Crystal; Space group; Method; Remark; Excess enthalpy over a mechanical mixture of Pbam La₂SnO₅ and Pbam La₂PbO₅ [meV per atom]
PbSnLa₄O₁₀; P2/m; LDA; doubtful: it includes the strain energy of another functional's geometry; 1.689